Simulation summary

Formula, Symmetry, Functional, States at Fermi level with spin-orbit coupling [per eV per atom]
SrAu3Zn2 intermetallic, Cmcm, r2SCAN, 0.32